Simulation summary

According to RPBE on rescaled r2SCAN geometries, an unsupported 0.29-nm-thick nanosheet with (110) faces, made of ditantalum silicide (space group I4/mcm) (3-atomic-layer slab, both surfaces Ta-terminated, unrelaxed spacing of 0.75 Å to the subsurface Si layer, T = 300 K, transport along [1-1-1]) (remark: not checked against measurements; the relaxation wasn't fully converged; functionals differ widely on its moments; another spin state competes) has a ballistic-limit G/W (chemical potential shift Δμ = -0.2 eV) of 4.69 G₀/nm, a ballistic-limit G/W (chemical potential shift Δμ = -0.1 eV) of 4.71 G₀/nm, a ballistic-limit G/W (chemical potential shift Δμ = +0.1 eV) of 3.17 G₀/nm and a ballistic-limit G/W (chemical potential shift Δμ = +0.2 eV) of 2.41 G₀/nm. According to r2SCAN+rVV10//rev-vdW-DF2, the decomposition of *CH3OH to *CH3 and *OH on (CH3)3CN-modified Mo(110) ((CH3)3CN coverage 2.9 nm⁻²) (1.75 nm² surface supercell) (remark: the same calculation in rev-vdW-DF2 missed its lab check on clean surfaces' barriers; a structure isn't fully relaxed; a lower path, on which other bonds change too, may exist; the clean surface's cell may differ in width) has a transition-state energy relative to that on the clean surface, both referenced to the gas phase of 0.35 eV. According to optB88-vdW//rev-vdW-DF2, the reaction Cu(iPr-amd)* → Cu* + iPr-amd* on Al/Cu-terminated η2-CuAl(001) (axes b < c < a) (iPr-amd: N,N'-diisopropylacetamidinate) (remark: the same calculation in rev-vdW-DF2 missed its lab check) has an activation barrier relative to the adsorbed reactant of 0.73 eV and a TS energy vs. gas-phase reactant of -3.71 eV. According to r2SCAN+rVV10, a complex of one oxygen vacancy and 2 hydrogen atoms near the interface of amorphous HfO2 on single-layer MoS2 (a-HfO2 side of interface 1, d = 1.1 Å) (remark: one site in one model; the defect moves or rebonds away from this site; a lower structure may be missing; the passivant doesn't stay bonded at the defect; not checked against measurements) has a binding energy (positive if bound) relative to 2 separate atoms of interstitial H 5.4 Å into the amorphous HfO2 (Fermi level at the VBM of monolayer MoS2) of -1.14 eV and a binding energy (positive if bound) relative to 2 separate atoms of interstitial H 5.4 Å into the amorphous HfO2 (Fermi level at mid-gap of monolayer MoS2) of -1.14 eV.